Q: What does LAK on r²SCAN geometries give for an O atom (bonded to 2 In and 2 Ga; 3.20 Å from the defect) at an O vacancy holding one H (charge +1; as H on metal; the missing O was bonded to 2 In and 1 Zn; nearest metals In at 2.1 Å, In at 2.1 Å, Zn at 2.7 Å, Zn at 3.6 Å and Zn at 3.6 Å) in low-density a-InGaZnO4 model with ρ = 5.53 g·cm⁻³ (remark: such values missed their lab check; a learned potential made the glass)?
A: The nuclear quadrupole coupling constant C_Q of ¹⁷O is 1.56 MHz.

Q: What does rev-vdW-DF2//r²SCAN+rVV10 give for the reaction [C2H3O2]* + Ru(acac)3 → acac* + [C2H3O2]Ru(acac)2 (Ru(acac)3 = tris(acetylacetonato)ruthenium) at a full inhibitor layer of acetic acid (bound by AcOH + OH* → C2H3O2* + H2O; 3.4 per nm²), less one molecule per cell, on amorphous SiO2 with 4.1×10¹⁴ OH/cm² (simulation cell cross-section 1.45 nm²) (remark: not checked against measurements; one patch of a glass that a learned potential made; the slab has a lower form)?
A: The saddle-point energy relative to the isolated reactants is 1.20 eV, the energy change of reaction from isolated reactants to adsorbed products is 0.63 eV and the energy of the separated products relative to the separated reactants is 1.10 eV.